Simulation summary

hexagonal intermetallic Mg₆AuBi₂ (#189) was studied in r2SCAN meta-GGA, where its colour CIELAB (L*) equals 82, its colour CIELAB (a*) equals 0.00, its colour CIELAB (b*) equals 1 and its colour CIELAB (C*) equals 1.
CoNi2Ir (P2/m) was studied in r2SCAN meta-GGA, where its colour CIELAB (L*) equals 85, its colour CIELAB (a*) equals 2, its colour CIELAB (b*) equals 0.00 and its colour CIELAB (C*) equals 2.
monoclinic intermetallic SrAgZn (#12) was studied in r2SCAN meta-GGA, where its colour CIELAB (L*) equals 86, its colour CIELAB (a*) equals -3, its colour CIELAB (b*) equals 0.00 and its colour CIELAB (C*) equals 3.
orthorhombic intermetallic CsRbTlBi (#44) was studied in r2SCAN+rVV10, where its colour CIELAB (L*) equals 61, its colour CIELAB (a*) equals -1, its colour CIELAB (b*) equals -7 and its colour CIELAB (C*) equals 7.
orthorhombic intermetallic CaYCu₄ (#44) was studied in r2SCAN meta-GGA, where its colour CIELAB (L*) equals 83, its colour CIELAB (a*) equals 2, its colour CIELAB (b*) equals 9 and its colour CIELAB (C*) equals 9.
Within r2SCAN meta-GGA, monoclinic intermetallic SrAu₉Zn₃ (#12) is found to have a colour CIELAB (L*) of 88, a colour CIELAB (a*) of -1, a colour CIELAB (b*) of 8 and a colour CIELAB (C*) of 8.
Within r2SCAN meta-GGA, tetragonal intermetallic Ni₂Pd₃Au (#123) is found to have a colour CIELAB (L*) of 85, a colour CIELAB (a*) of -1, a colour CIELAB (b*) of 5 and a colour CIELAB (C*) of 5.
Within r2SCAN meta-GGA, Ti3Ru4Al (I4/mmm) is found to have a colour CIELAB (L*) of 81, a colour CIELAB (a*) of -3, a colour CIELAB (b*) of 0.00 and a colour CIELAB (C*) of 3.
Within r2SCAN+rVV10, Ra4SbBr4 (C2/m) is found to have a colour CIELAB (L*) of 45, a colour CIELAB (a*) of -8, a colour CIELAB (b*) of -2 and a colour CIELAB (C*) of 8.
tetragonal intermetallic Sr₂Pt₃InGa₄ (#115) was studied in r2SCAN meta-GGA, where its colour CIELAB (L*) equals 82, its colour CIELAB (a*) equals 1, its colour CIELAB (b*) equals 5 and its colour CIELAB (C*) equals 5.
Rh2PdIn4 (I4/mmm) was studied in r2SCAN meta-GGA, where its colour CIELAB (L*) equals 72, its colour CIELAB (a*) equals -1, its colour CIELAB (b*) equals 1 and its colour CIELAB (C*) equals 1.
orthorhombic intermetallic PrPdSn (#62) was studied in r2SCAN meta-GGA, where its colour CIELAB (L*) equals 71, its colour CIELAB (a*) equals 1, its colour CIELAB (b*) equals 4 and its colour CIELAB (C*) equals 4.
BaAg6As2 (P4/mmm) was studied in r2SCAN meta-GGA, where its colour CIELAB (L*) equals 73, its colour CIELAB (a*) equals -4, its colour CIELAB (b*) equals -1 and its colour CIELAB (C*) equals 4.
Ta4VMo5 (P4/mmm) was studied in r2SCAN meta-GGA, where its colour CIELAB (L*) equals 78, its colour CIELAB (a*) equals 1, its colour CIELAB (b*) equals -1 and its colour CIELAB (C*) equals 1.
trigonal intermetallic Y₂Pd₄InAl (#164) was studied in r2SCAN meta-GGA, where its colour CIELAB (L*) equals 74, its colour CIELAB (a*) equals 15, its colour CIELAB (b*) equals 13 and its colour CIELAB (C*) equals 21.
Within r2SCAN+rVV10, hexagonal potassium tantalum selenide KTaSe₃ (#186) is found to have a colour CIELAB (L*) of 70, a colour CIELAB (a*) of -6, a colour CIELAB (b*) of 12 and a colour CIELAB (C*) of 14.
Within r2SCAN meta-GGA, rhombohedral intermetallic ScNbMn₄ (#160) is found to have a colour CIELAB (L*) of 79, a colour CIELAB (a*) of 0.00, a colour CIELAB (b*) of 3 and a colour CIELAB (C*) of 3.
Within r2SCAN meta-GGA, Y2Ni3CuAs4 (P-4m2) is found to have a colour CIELAB (L*) of 76, a colour CIELAB (a*) of -2, a colour CIELAB (b*) of 1 and a colour CIELAB (C*) of 2.
rhombohedral intermetallic Mg₄Pd₂AgAu (#166) was studied in r2SCAN meta-GGA, where its colour CIELAB (L*) equals 85, its colour CIELAB (a*) equals 9, its colour CIELAB (b*) equals 0.00 and its colour CIELAB (C*) equals 9.
tetragonal yttrium nickel gold silicide YNiAuSi₂ (#119) was studied in r2SCAN meta-GGA, where its colour CIELAB (L*) equals 71, its colour CIELAB (a*) equals 3, its colour CIELAB (b*) equals -3 and its colour CIELAB (C*) equals 4.
La2Rh4InSn3 (P-4m2) was studied in r2SCAN meta-GGA, where its colour CIELAB (L*) equals 76, its colour CIELAB (a*) equals -1, its colour CIELAB (b*) equals 1 and its colour CIELAB (C*) equals 2.
trigonal vanadium manganese aluminum carbide VMnAlC (#164) was studied in r2SCAN meta-GGA, where its colour CIELAB (L*) equals 75, its colour CIELAB (a*) equals 1, its colour CIELAB (b*) equals 0.00 and its colour CIELAB (C*) equals 1.
orthorhombic intermetallic Sr₂CaRh (#63) was studied in r2SCAN+rVV10, where its colour CIELAB (L*) equals 77, its colour CIELAB (a*) equals 1, its colour CIELAB (b*) equals 2 and its colour CIELAB (C*) equals 3.
Eu2Sc2Ge2O (I4/mmm) was studied in r2SCAN meta-GGA, where its colour CIELAB (L*) equals 69, its colour CIELAB (a*) equals 4, its colour CIELAB (b*) equals 1 and its colour CIELAB (C*) equals 4.